Compound; Symmetry; Case; Theory; Remark; Result
As1 Sb3 Se3 Te3; Pm; -; rVV10; -; wavenumber of the lowest-lying optical phonon at the Brillouin zone centre (negative if imaginary) 37.15 1/cm
Mo2 Nb1 Re1 Se8; Pmm2; under biaxial strain of +3% in the (010) plane; rVV10; without LO-TO splitting; top zone-centre optical mode 290 1/cm
Ir3 Zn1; Pmmm; -; PBEsol; -; K_0 302 GPa
Cu1 Lu1 Pd1 Sn1; F-43m; -; HSE12s; -; K_0 107 GPa
ordered LaAl0.75Ga0.25; Cm; -; MACE-MPA-0 (machine-learned potential); -; atomic volume 29.1 Å3/atom
ordered InP0.2As0.6Sb0.2; Imm2; -; PBEsol; -; "Hill shear modulus 25.27 GPa; E_Hill 65.61 GPa; ν (Hill average) 0.298; empirically estimated Vickers hardness 3.815 GPa; longitudinal wave speed c_L in a polycrystal 4.006 km s⁻¹; polycrystalline transverse sound velocity 2.147 km s⁻¹"
Ba2 Cu1 O3; Immm; uniaxial strain ε = -1% along [001]; r2SCAN+rVV10; -; "DOS within ~0.2 eV of E_F 0.112 states/eV per atom; strain energy per atom 0.756 meV per atom; uniaxial stress (tension positive) -1.450 GPa"
Ba3SrC8; C2; +3.6% shear strain between [100] and [010]; DD-RSH-CAM+SOC; -; theoretical minimum direct band gap 4.882 eV
Bi1 Na2 Se1 Te3 Y1; Pm; under biaxial strain of -2% in the (010) plane; HSE06; -; theoretical minimum direct band gap 2.233 eV
ordered Sc0.625Ga0.375N; R-3m; -; PBEsol; -; "wavenumber of the lowest-lying optical phonon at the Brillouin zone centre (negative if imaginary) 63.56 1/cm; direction-averaged optical dielectric constant 9.533; directionally averaged lattice thermal conductivity κ_L at 300 K 9.204 W/m-K; lattice thermal conductivity κ_⊥ (normal to c) at 300 K 10.10 W/m-K; lattice thermal conductivity (κ_xx + κ_yy + κ_zz)/3 at 300 K with one isotope per element 9.245 W/m-K; polarization-averaged long-wavelength refractive index 3.088"
delafossite AgAlO2; R-3m; +2.4% biaxial strain in the (10-10) plane; LDA; -; theoretical minimum direct band gap 2.822 eV
Cu1 Na1 S1; P6_3/mmc; -; HSE12s; -; theoretical band gap 1.70 eV